Computed values

the gas-phase reaction MoCp(CO)2(NO) → Mo(CO)2(NO) + Cp by ωB97M(2)//PBE0-D3(BJ) (remark: not checked against measurements; far from the other functionals) => reaction enthalpy at 298 K 539.9 kJ/mol
one NH3 molecule on freestanding O-doped porous monolayer h-BN (one N and the three adjacent atoms removed, O substituting for the 6 rim atoms) by HSE06-D3(BJ) on r2SCAN+rVV10 geometries (remark: r2SCAN+rVV10 missed its lab check on the few such cases measured; partly strain, at r2SCAN+rVV10's lattice constant) => energy relative to the free gas (at the transition state for passing through) 1.05 eV, barrier to pass through the sheet from its physisorption well 1.30 eV
gaseous PbCl4, name: lead tetrachloride by ωB97X-D3(BJ) => Pb-Cl distance (center to ligand) 2.354 Å, smallest Cl-Pb-Cl angle 109 degrees, largest Cl-Pb-Cl angle 110 degrees
bimolecular oxidative-addition reaction between Rh(CH2CHCH2)(CO)2(g) and HI(g) producing RhH(CH2CHCH2)I(CO)2(g) by PW6B95-D3(BJ)//ωB97X-D3(BJ) (remark: the same calculation in ωB97M-V missed its lab check on transition metals' reaction enthalpies; the path may end in a higher isomer of the product) => reaction enthalpy at 298 K -53.4 kJ/mol
Cl at the coincidence interface of Ir(111) with two sheets of graphene, one solute atom per 0.83 nm², matched at 13:16 surface cells, rotated by 13.9°, graphene strained by -0.5% and -0.5% by RPBE+D4 (remark: the same calculation in r2SCAN missed its lab check; an idealized interface, with no sites tried inside the graphene) => Rice-Wang change in the work of separation per solute atom (negative if embrittling) (solute on the graphene fracture surface) 0.49 eV
acid attack by aqueous H3O⁺ on Si(OH)3-OH that hydrolyzes its Si-O bond, 3 additional explicit H₂O, etchant at 1 mol L⁻¹, associative reaction path by PBE0-D3(BJ)/SMD//B3LYP-D4 (remark: this method missed its lab check; probably too high, as the hydronium must stay beside the bond) => Gibbs energy of the reactant complex relative to the separated reactants (25 °C) 24.0 kJ/mol, Gibbs energy of the first transition state relative to the separated reactants (Si-O forms and H transfer, 25 °C) 65.9 kJ/mol, Gibbs energy of the intermediate relative to the separated reactants (adduct, 25 °C) 68.3 kJ/mol, Gibbs energy of the second transition state relative to the separated reactants (Si-O breaks and H transfer, 25 °C) 65.2 kJ/mol, Gibbs energy of the product complex relative to the separated reactants (25 °C) 22.9 kJ/mol
Si30B8O72 model of borosilicate glass with four B for every 15 Si, reaction B-O + HF → B-F + H-O of one molecule with one B-O bond, for cleavage of one typical 1.36 Å bond between the B under attack (bound to 3 O) and the departing O (bound to 1 B and 1 Si, bond angle 125°) by PBE0-D3(BJ) on r2SCAN+rVV10 geometries (remark: barely checked against measurements; the glass is a bond-switching model; probably about 0.2 eV too low, to judge by coupled cluster on molecules; the attacked bond doesn't fully break) => transition-state energy (relative to the free gas and the empty glass) 0.76 eV, activation barrier (from the molecule's lowest state beside the bond) 1.14 eV
copper oxide Cu2O (Pn-3m, no. 224), silicon at the oxygen position by G₀W₀@r2SCAN + r2SCAN relaxation energies (remark: spin-orbit coupling matters here, and is left out; a charge may not be stable; not converged with the cell's size; not checked against measurements) => transition level above valence band (+2/+1) -0.28 eV
gas-phase reaction Zr(MeCp)2Me(OMe) + NH3 → Zr(MeCp)Me(NH2)(OMe) + MeCpH by r2SCAN-D4//PBE0-D3(BJ) (remark: not checked against measurements; the barrier from the reactants' complex may be much higher) => activation enthalpy at 298 K (one step, from separated reactants) 119.8 kJ/mol
gas-phase dissociative ionization e⁻ + ZrCl3(OSiMe3) → ZrCl2(OSiMe3)⁺ (rearranged) + Cl + 2 e⁻ by PBE0-D3(BJ)//ωB97X-D3(BJ) (remark: not checked against measurements) => thermochemical threshold energy at 0 K 11.59 eV
Au (Fm-3m, no. 225), substitutional tungsten atom by r2SCAN + defect scattering theory (remark: it's magnetic in only some functionals) => residual resistivity in the dilute limit 14.6 μΩ cm per at.%
stepped Cu(100) with a single Cu adatom and a close-packed step having Mg at every second edge position by PBEsol (remark: the same calculation in r2SCAN+rVV10 missed its lab check on barriers; the adatom is metastable, as it's lower once it enters or rearranges the surface; the added element's arrangement is assumed) => hopping barrier on the upper terrace 0.642 eV, hopping barrier along the step's foot 0.581 eV, barrier for descending the step by a hop, from its upper edge 0.741 eV, Ehrlich-Schwoebel barrier by a hop (descent saddle less terrace saddle) 0.224 eV, barrier for descending the step by exchange, from its upper edge 0.207 eV, Ehrlich-Schwoebel barrier by exchange (descent saddle less terrace saddle) -0.311 eV
InGaZnO4 in the amorphous phase, Ga atom (bonded to 4 O; 3.57 Å from the defect) at an O vacancy holding two H (charge +2; as one H on metal and a hydroxyl; the missing O was bonded to 3 In and 1 Zn; nearest metals In at 1.8 Å, Zn at 2.0 Å, In at 2.4 Å, In at 2.6 Å and Ga at 3.5 Å) by HSE06 on r2SCAN geometries (remark: such values missed their lab check; a learned potential made the glass; includes a lasting rearrangement of the glass) => quadrupole coupling C_Q of ⁷¹Ga -13.6 MHz
Ir (Fm-3m, no. 225), Ir-site W at the energy barrier top for 1/6[11-2] shear on (111) by r²SCAN (remark: not checked against measurements) => segregation energy (on the site nearest the fault plane, negative if bound) 0.052 eV, segregation energy (on the lowest site near the fault, negative if bound) -0.178 eV, change in the fault energy per 1% of sites (estimated for a dilute random solution) -5.1 mJ/m²
isolated neutral K–Sb atom pair, spin treatment: unrestricted, state: lowest found by scalar-relativistic PBE0 (remark: unlike r2SCAN's) => net number of unpaired spins (0.25 Å apart) 2
the gas-phase ion-pair formation e⁻ + Cd(OH) → Cd⁺ + OH⁻ + e⁻ by ωB97M-V//ωB97X-D3(BJ) (remark: not checked against measurements) => thermochemical threshold energy at 0 K 8.50 eV
amorphous phase of In-Ga-Zn-O with 3:1:2 cation stoichiometry, Zn atom (bonded to 4 O at 1.86 to 2.08 Å), quenched, defect-free, sample ID 6 by LAK on r2SCAN geometries (remark: such values missed their lab check; a learned potential made the glass) => quadrupole coupling C_Q of ⁶⁷Zn -32.7 MHz
Ta(NtBu)(NEt2)3 adsorbed on bare Ge(100), with buckled dimers (p(2×2)), associative (non-dissociative) adsorption at 0.39 nm⁻² by ωB97M-V//r2SCAN+rVV10 (remark: the same calculation in r2SCAN+rVV10 missed its lab check) => adsorption energy (negative if bound) -2.11 eV
Si(110) with a full top-site H termination (one H per top Si atom) after adsorbing 6.4 H per nm², reaction 1/2 H2(g) → H(surface), cell area 1.25 nm² by RPBE//r2SCAN+rVV10 (remark: r2SCAN+rVV10 missed its lab check on metals; a rebuilt layer, which a real surface needn't reach) => mean reaction energy (from zero up to this coverage) 0.09 eV, mean reaction energy (from 4.8 per nm² up to this coverage) -0.04 eV
gallium phosphide GaP (F-43m, no. 216), tensile axis ∥ [110], all other σij = 0 by r²SCAN => transverse strain (perpendicular to the load and to [001], at 15% tensile strain) 0.1 %, transverse strain (perpendicular to the load and to [001], at 17.5% tensile strain) 0.2 %, transverse strain (perpendicular to the load and to [001], at 20% tensile strain) 0.3 %, transverse strain (perpendicular to the load and to [001], at 22.5% tensile strain) 0.4 %, transverse strain (perpendicular to the load and to [001], at 25% tensile strain) 0.4 %, transverse strain (perpendicular to the load and to [001], at 27.5% tensile strain) 0.4 %
amorphous phase of In-Ga-Zn-O with 4:2:3 cation stoichiometry, Zn atom (bonded to 4 O; 3.22 Å from the defect) at an O vacancy holding two H (charge 0; as two H on metals; the missing O was bonded to 2 In and 2 Ga; nearest metals Ga at 1.7 Å, Ga at 2.2 Å, In at 2.4 Å, In at 2.4 Å and Zn at 3.6 Å) by r²SCAN (remark: such values missed their lab check; a learned potential made the glass) => quadrupole coupling C_Q of ⁶⁷Zn 23.3 MHz, field-gradient asymmetry η 0.69
amorphous Al2O3 with 7.2 OH per nm², reaction O-[C3H9Si]* + HfCl4 → O-HfCl3* + [C3H9Si]Cl at a full inhibitor layer of (dimethylamino)trimethylsilane (bound by SiMe3(NMe2) + H* → SiC3H9* + C2H7N; 2.7 per nm²), 1.11 nm² cell, gas at 10 Pa by transition-state theory on HSE06-D3(BJ)//r2SCAN+rVV10 (remark: not checked against measurements; one patch of a glass that a learned potential made; the slab has a lower form; with estimated vibrations) => log10 of the net rate per site in s⁻¹, ignoring competing reactions (150 °C) -6.1, log10 of the net rate per site in s⁻¹, ignoring competing reactions (250 °C) -5.2, log10 of the net rate per site in s⁻¹, ignoring competing reactions (350 °C) -4.6
thermal ALD of PtSi on Si-terminated PtSi(011) (axes b < a < c) from Pt(MeCp)(CH3)3, then SiHCl3, then H2, doses: 10 Pa for 2 s then 100 Pa for 10 s then 100 Pa for 10 s, with 5 s purges by a mean-field microkinetic model on r2SCAN+rVV10//rev-vdW-DF2 (worse than guessing on published processes) (remark: this model missed its lab check; growth from the precursor alone may be false; the model has no sink for the precursor's carbon, so any that stays limits growth; saturation is unsure, as dense layers rebuild the surface; no growth of PtSi, with solid SiC favoured; that may be false, as this functional puts deposition too far uphill) => net Pt growth per cycle (100 °C) 0.00 atoms/nm², net Si growth per cycle (100 °C) 0.00 atoms/nm², net Pt growth per cycle (200 °C) 0.00 atoms/nm², net Si growth per cycle (200 °C) 0.00 atoms/nm², net Pt growth per cycle (300 °C) 0.00 atoms/nm², net Si growth per cycle (300 °C) 0.00 atoms/nm²
Hacac adsorbed on Al-terminated θ-CuAl2(001), Hacac: acetylacetone (enol) by detailed balance with unit sticking on rev-vdW-DF2 (remark: this method missed its lab check on binding energies) => log10 of the desorption rate constant in s⁻¹ (200 °C) -1.3, log10 of the desorption rate constant in s⁻¹ (300 °C) 2.3, log10 of the desorption rate constant in s⁻¹ (400 °C) 4.8